Computed values

Q: What does PBE+D3(BJ) give for SnPtS4 (C2/m)?
A: The lattice constant a is 22.11 Å, the lattice constant b is 3.625 Å, the lattice constant c is 6.258 Å, the density is 6.094 g/cm³, the mean distance to the nearest neighbour is 2.428 Å and the β of the conventional cell is 106.2 °.

Task: estimate the GGA-PBE result for a (10-11) slab of Te-I (11.6 Å thin film).
Answer: work function 5.18 eV
Experiment gives Te (P3121) a work function of 4.73 eV (thermal work function).

Q: What does GGA-PBE give for gahnite (Al2ZnO4)?
A: The static dielectric constant is 9.3.
Experiment gives Al2ZnO4 (Fd-3m) a static permittivity of 8.5 (spinel, ceramic, at microwave frequency).

Task: estimate the GGA-PBE result for a neutral Pb monovacancy (next to 3 C) in a sheet of Pb3Si2C3 (32 atoms per supercell) (remark: doubtful).
Answer: work function 3.88 eV

Task: estimate the MACE-MPA-0 (machine-learned potential) result for a (001) slab of C11b NbSi2 (12.3 Å thin film).
Answer: surface energy 1.93 J/m2

Q: What does GGA-PBEsol give for Al substituting for Sn (site 8 of 10) in Sn5Ge (P1) (1 in 20)?
A: The lattice constant a is 4.493 Å, the lattice constant b is 7.801 Å, the lattice constant c is 11.95 Å, the mean distance from the doped site to its 4 nearest neighbours is 2.669 Å and the change in volume per atom is -1.718 %.

Q: What does GGA-PBEsol give for the (110) surface of HfCoSi (F-43m) (4.0 Å film)?
A: The density of states within about 0.2 eV of the Fermi level is 0.866 states/eV per atom and the largest spin moment on one atom is 0.000 μB.

Q: What does PW91 give for a (010) slab of Ta2O5 (Cmmm) (13.0 Å thin film)?
A: The ionization potential is 5.65 eV.